Calculated properties

With r²SCAN with semicore states, we obtain for a Ga atom (bonded to 4 O at 1.80 to 1.88 Å) in amorphous InGaZnO4 of low density (4.75 g/cm³) (defect-free, quenched sample 3) (remark: such values missed their lab check; a learned potential made the glass) a quadrupole coupling C_Q of ⁷¹Ga of -13.3 MHz. Calculations on a Ga atom (bonded to 4 O; 3.61 Å from the defect) at an O vacancy holding one H (charge -1; as H on metal; the missing O was bonded to 2 Ga and 2 Zn; nearest metals Ga at 1.8 Å, Ga at 2.2 Å, Zn at 2.4 Å, Zn at 2.6 Å and Zn at 2.9 Å) in amorphous InGaZnO_x (In/Ga/Zn molar ratio 1/3/6) with r2SCAN (remark: such values missed their lab check; a learned potential made the glass; metals trap two of the electrons, and in HSE06 such forms are almost never as stable as charge +1; the sign means little, as η is near 1) yield a quadrupole coupling C_Q of ⁷¹Ga of -9.4 MHz and a field-gradient asymmetry η of 0.97. Calculations on a Ga atom (bonded to 4 O; 3.70 Å from the defect) at an O vacancy holding one H (charge +1; as H on metal; the missing O was bonded to 3 In and 1 Zn; nearest metals Zn at 1.8 Å, In at 2.1 Å, In at 2.5 Å, In at 2.6 Å and Zn at 3.6 Å) in amorphous InGaZnO_x (In/Ga/Zn molar ratio 3/1/2) with LAK on r²SCAN geometries (remark: such values missed their lab check; a learned potential made the glass) yield a quadrupole coupling C_Q of ⁷¹Ga of 12.2 MHz. With LAK on r²SCAN geometries, we obtain for a Ga atom (with a share of the trapped electrons; neighbours O at 1.87, 1.87 and 1.88 Å; nearest metal Ga at 2.38 Å; 4.71 Å from the defect) at interstitial H (charge -1; as a hydroxyl; nearest metals Ga at 2.4 Å, Ga at 2.4 Å, Ga at 2.8 Å, Ga at 3.0 Å and Ga at 3.3 Å) in a-Ga$_{2}$O$_{3}$ (remark: such values missed their lab check; a learned potential made the glass; metals trap two of the electrons, and in HSE06 such forms are almost never as stable as charge +1; includes a lasting rearrangement of the glass) a quadrupole coupling C_Q of ⁷¹Ga of -24.5 MHz and a field-gradient asymmetry η of 0.44. With r2SCAN, we obtain for a Ga atom (bonded to 4 O at 1.82 to 1.89 Å) in non-crystalline Ga-Zn oxide of metal composition Ga:Zn = 1:2 (defect-free, melt-quenched sample 1) (remark: such values missed their lab check; a learned potential made the glass) a quadrupole coupling C_Q of ⁷¹Ga of 20.9 MHz and a field-gradient asymmetry η of 0.48. With r2SCAN, we obtain for a Ga atom (bonded to 4 O; 2.93 Å from the defect) at interstitial H (charge -1; as H on metal; nearest metals Ga at 1.6 Å, Zn at 2.0 Å, Ga at 2.6 Å, Ga at 2.9 Å and Ga at 3.0 Å) in amorphous InGaZnO_x (In/Ga/Zn molar ratio 1/3/2) (remark: such values missed their lab check; a learned potential made the glass; usually not the lowest form at this charge) a quadrupole coupling C_Q of ⁷¹Ga of 17.7 MHz and a field-gradient asymmetry η of 0.45. With LAK on r²SCAN geometries, we obtain for a Ga atom (bonded to 5 O at 1.85 to 2.05 Å) in amorphous In-Ga-Zn oxide (In:Ga:Zn = 1:2:1) (defect-free, quenched sample 4) (remark: such values missed their lab check; a learned potential made the glass) a quadrupole coupling C_Q of ⁷¹Ga of 16.6 MHz. With LAK on r²SCAN geometries, we obtain for a Ga atom (neighbours O at 1.84, 1.90, 1.94, 1.96 and 2.03 Å; nearest metal Ga at 2.92 Å; 2.51 Å from the defect) at interstitial H (charge +1; as a hydroxyl; nearest metals Ga at 2.5 Å, Ga at 2.5 Å, Ga at 2.7 Å, Ga at 2.7 Å and Ga at 2.8 Å) in amorphous In-Ga-Zn oxide (In:Ga:Zn = 1:4:1) (remark: such values missed their lab check; a learned potential made the glass) a quadrupole coupling C_Q of ⁷¹Ga of 16.5 MHz and a field-gradient asymmetry η of 0.08.